DFT results

[HSE06-D3(BJ)//r2SCAN+rVV10] Ge(111), with one H on each top Ge atom, etch step (*Ge)GeF3 + H2O(g) → *GeH + GeF3(OH)(g) (H2O breaking the last Ge-Ge back bond), 1.25 nm² cell (remark: r2SCAN+rVV10 missed its lab check on barriers): reaction barrier measured from the adsorbed initial state = 2.32 eV, transition state energy ETS referenced to the free reactants = 2.05 eV, activation energy of the reverse reaction starting from the adsorbed products = 1.55 eV, overall energy barrier (largest increase from any state to a subsequent one, including desorption) = 2.32 eV
[HSE06-D3(BJ)//r2SCAN+rVV10] m-ZrO2(001), clean surface, etch step CCl4(g) → CCl3 (near the surface, with no covalent bond to it) + Cl (on 2 Zr), where the CCl3 is held as a cation (CCl4 breaking its C-Cl bond), 1.07 nm² cell (remark: not checked against measurements; the saddle may be that of another motion; the surface is metastable, as it has a lower form): reaction barrier with respect to the adsorbed reactant = 0.93 eV, apparent activation barrier relative to the separated reactants = 0.26 eV, Eb,rev = 0.15 eV, effective activation energy Ea,eff (largest uphill climb from any state to a later one) = 0.93 eV
[HSE06-D3(BJ)//r2SCAN+rVV10] low-quartz SiO2 (0001) surface covered with geminal silanols at 9.7 OH groups per nm², etch step (*O)2SiF(OH) + HF(g) + H2O(g) → (*O)2SiF2 + H2O(g) + H2O(g) (HF replacing OH, with H2O as the proton's relay), 1.44 nm² cell (remark: r2SCAN+rVV10 missed its lab check on barriers): reaction barrier measured from the adsorbed initial state = 1.01 eV, transition state energy ETS referenced to the free reactants = -0.02 eV, activation energy of the reverse reaction starting from the adsorbed products = 0.92 eV, overall energy barrier (largest increase from any state to a subsequent one, including desorption) = 1.16 eV
[rev-vdW-DF2//r2SCAN+rVV10] β-Si3N4(0001) with 6.0 NH2 and 6.0 NH per nm², reaction N-H* + AlMeCl2 → N-AlCl2* + CH4 (first ligand exchange), 1.50 nm² cell (remark: r2SCAN+rVV10 missed its lab check on barriers): ΔE‡ relative to the adsorbed reactants = 1.53 eV, transition state energy ETS referenced to the non-interacting reactants = -0.38 eV, reverse barrier height measured from the adsorbed product state = 1.02 eV
[HSE06-D3(BJ)//r2SCAN+rVV10] otherwise clean Si(001)-(2×1) surface, reaction I* + H* → HI(g) (recombinative desorption) at facing atoms of two dimer rows (Si-I and Si-H), 2.36 nm² cell (remark: r2SCAN+rVV10 missed its lab check on barriers; a spin crossing wasn't calculated; a state with two lone dangling bonds may have a lower, spin-polarized form; no saddle was found): activation energy = 2.84 eV
[RPBE//r2SCAN+rVV10] clean Al(111), reaction F* + H* → HF (ligand's removal by adsorbed hydrogen; following HF → F* + H*), 1.10 nm² cell (remark: not checked against measurements): activation energy = 1.23 eV, reverse reaction barrier relative to the adsorbed product state = 0.44 eV
[RPBE//r2SCAN+rVV10] hydroxylated monoclinic HfO2(001), with 7.6 bridging OH per nm², reaction O-H* + TiCl4 → O-TiCl3* + HCl (first ligand exchange), 1.06 nm² cell (remark: r2SCAN+rVV10 missed its lab check on barriers; a lower path may exist): ΔE‡ relative to the adsorbed reactants = 0.74 eV, transition state energy ETS referenced to the non-interacting reactants = 0.69 eV, reverse barrier, transition-state energy minus that of an intermediate = 0.49 eV
[rev-vdW-DF2//r2SCAN+rVV10] diamond(111) otherwise covered with H, reaction BH2* → BH* + H* (decomposition of an adsorbed fragment; the group's H moves to a surface C atom that is two bonds from its site) at two neighbouring top atoms (C-BH2 and bare C), 0.88 nm² cell (remark: r2SCAN+rVV10 missed its lab check on barriers): activation energy = 0.83 eV, Ea (reverse) = 0.72 eV
[RPBE//r2SCAN+rVV10] clean (110) facet of GaAs, etch step *AsH2 + *AsH → *As + AsH3(g) (AsH3 forming from AsH2 and a neighbouring AsH; once the site has reacted with 3 HBr), 1.35 nm² cell (remark: not checked against measurements; the initial surface may have a lower form): activation energy = 0.59 eV
[rev-vdW-DF2//r2SCAN+rVV10] fluorinated bixbyite In2O3(111), with 3.4 F per nm², ligand transfer F* + SOCl2 → Cl* + SOFCl, which hands Cl to a top In atom (originally bonded to 3 O and 3 F), 1.78 nm² cell (remark: r2SCAN+rVV10 missed its lab check on barriers; a higher saddle may lie on the way; the barrier may be largely the molecule's release from another site; the reagent may bind far more strongly at the surface's O): reaction barrier with respect to the adsorbed reactant = 1.23 eV
[ωB97M-V//r2SCAN+rVV10] Si0.5Ge0.5(100)-(2×1), with one F on each dimer atom, etch step (*Ge)GeF3 + HF(g) → *GeH + GeF4(g) (HF breaking the last Ge-Ge back bond; once the site has reacted with 2 F2), 1.22 nm² cell (remark: r2SCAN+rVV10 missed its lab check on barriers; one random arrangement of the alloy): reaction barrier with respect to the adsorbed reactant = 2.22 eV, apparent activation barrier relative to the separated reactants = 1.78 eV, activation energy of the reverse reaction, measured from the adsorbed products = 1.86 eV
[RPBE//r2SCAN+rVV10] hydroxylated (110) face of rutile SnO2 with 4.7 terminal OH and 4.7 bridging OH per nm², reaction O-H* + Sn(hmds)2 → O-Sn(hmds)* + SiMe3(NHSiMe3) (first ligand exchange; hmds = bis(trimethylsilyl)amido), 1.29 nm² cell (remark: r2SCAN+rVV10 missed its lab check on barriers; crowded by its periodic images; other bonds change too; sensitive to the slab's thickness): activation energy with respect to the adsorbed reactant = 0.50 eV, relative energy of the transition state (zero = separated reactants) = 2.01 eV, reverse reaction barrier relative to the adsorbed product state = 1.04 eV